When Zr_Ti (site 1 of 2) in orthorhombic ordered Hf0.25Ti0.75N (#65) (1-in-12 replacement) is calculated with PET-OMat-S (machine-learned potential), the energy of substitution is 0.10 eV. We ran MACE-MPA-0 (machine-learned potential) on Ir_Ni in rhombohedral NiCoSi4 (#166) (1-in-4 replacement) and found that its energy of substitution is -0.21 eV. When I_S (3-fold site) in a sheet of ordered Bi2S1.5Te1.5 (1-in-6 replacement) is calculated with PBE, the energy of substitution is 0.00 eV. When In_Si in orthorhombic ZnCdSiO4 (#24) (1-in-4 replacement) is calculated with PBE+D3 (remark: doubtful: it includes the strain energy of another functional's geometry), the energy of substitution is 6.38 eV. We ran PBE+D4 on As substituting for S in Ga4Se3S (P3m1) (1 in 4) (remark: doubtful: it includes the strain energy of another functional's geometry) and found that its energy of substitution is 1.62 eV. When Cl substituting for S in 2H-WS2 (P63/mmc) (under +2.4% of biaxial strain in the (0001) plane, 1 in 16) is calculated with PBE+D3(BJ), the energy of substitution is 1.64 eV. We ran LDA on Hg_Al in monoclinic AlB3N4 (#6) (1-in-4 replacement) (remark: doubtful: it includes the strain energy of another functional's geometry) and found that its energy of substitution is 6.24 eV. We ran PBEsol on Ta_Hf in monoclinic Hf2Al4C5 (#12) (1-in-6 replacement) (remark: doubtful: it includes the strain energy of another functional's geometry) and found that its energy of substitution is 0.69 eV. We ran r2SCAN on Mn substituting for Hf in HfTa2C3 (I4/mmm) (1 in 5) and found that its energy of substitution is 3.90 eV. We ran LDA on Pb substituting for Mo (next to 4 Mo and 4 W) in WMo2 (C2/m) (1 in 24) (remark: doubtful: it includes the strain energy of another functional's geometry) and found that its energy of substitution is 2.75 eV. When P_Se in tetragonal ordered SrSe0.5S0.5 (#123) (1-in-8 replacement) is calculated with PBE, the energy of substitution is 3.12 eV. When Ir_Ta (site 1 of 2) in monoclinic Ta2ScLuO8 (#3) (1-in-4 replacement) is calculated with r2SCAN (remark: doubtful: it includes the strain energy of another functional's geometry), the energy of substitution is 9.33 eV.